First-principles data

Calculations on a rutile TiO2 supercell (8 formula units) with 1 Zr substituting for Ti ((110) layer lattice-matched to SnO2 by in-plane strain, Cm symmetry, axes labeled as in ideal rutile with a no longer than b) with PBEsol on r2SCAN+rVV10 geometries (remark: not checked against measurements; functionals give different space groups; for one orientation of the dopants) yield an average a-axis dynamical effective charge of oxygen of -2.85 e, a site-averaged b-axis Born effective charge of oxygen of -2.85 e and a mean Z*cc(O) of -3.23 e.
Calculations on the band of the symmetric C-H stretch of CH3 bonded to Al and Si (one mode per cell) at the reacting site after the step SiMe3(NMe2) → SiMe3* + NMe2* on bare AlN(10-10) (0.9 nm² cell) with PBEsol (remark: the product may have lower forms) yield an ω_harm of 2851 cm^-1.
Calculations on a Zn atom (bonded to 4 O; to 5 O without the defect; 2.36 Å from the defect) at interstitial H (charge +1; as a hydroxyl; nearest metals Ga at 2.3 Å, Ga at 2.3 Å, Zn at 2.4 Å, Zn at 2.5 Å and In at 2.6 Å) in amorphous oxide with a metal composition of In:Ga:Zn = 2:2:1 with r2SCAN (remark: such values missed their lab check; a learned potential made the glass; includes a lasting rearrangement of the glass) yield a zinc-67 quadrupolar coupling C_Q of 23.0 MHz and a ηQ of 0.42.
With r2SCAN-D4/SMD//B3LYP-D4 with 12 explicit outer waters, we obtain for the reaction [MoO2(OH)2(H2O)] + C7H6O3 ⇌ [MoO2(C7H5O3)(OH)(H2O)] + H2O in aqueous solution (ligand, in any protonation state: salicylate) (remark: not checked against measurements, and ωB97M-V/SMD's mean absolute error on binding constants is 1.8 log units) a log10(Keq) at T = 25 °C of 6.0.